Task: estimate the r2SCAN+rVV10 result for Cu2HfRuS5 [I-4].
Answer: density 5.94 g/cm³, energy above competing phases 70 meV/atom, cohesive energy 4.97 eV/atom and states at Fermi level 0.58 per eV per atom

Q: What does r²SCAN give for Ta17CrC9 [P3m1]?
A: The density is 14.57 g/cm³, the energy above competing phases is 36 meV/atom, the cohesive energy is 8.32 eV/atom and the states at Fermi level is 0.22 per eV per atom.

Q: What does r²SCAN give for Pd8Sb [I4/mmm]?
A: The density is 11.65 g/cm³, the energy above competing phases is 1 meV/atom, the cohesive energy is 4.14 eV/atom and the states at Fermi level is 0.99 per eV per atom.

Q: What does r2SCAN+rVV10 give for B2O2S [P1]?
A: The density is 1.82 g/cm³ and the cohesive energy is 6.12 eV/atom.

Q: What does r2SCAN+rVV10 give for VNi3P3 [C2/m]?
A: The density is 6.23 g/cm³, the energy above competing phases is 49 meV/atom, the cohesive energy is 4.93 eV/atom and the states at Fermi level is 0.32 per eV per atom.

Task: estimate the r2SCAN+rVV10 result for In3AsS6 [P4_12_12].
Answer: density 4.28 g/cm³, energy above competing phases 26 meV/atom and cohesive energy 3.54 eV/atom

Q: What does r2SCAN+U give for Mg2TiO3 [P31m] (no spin)?
A: The density is 4.20 g/cm³.

Task: estimate the r2SCAN+rVV10 result for ScSn3Bi5 [P3m1].
Answer: density 8.01 g/cm³, energy above competing phases 35 meV/atom, cohesive energy 3.20 eV/atom and states at Fermi level 0.12 per eV per atom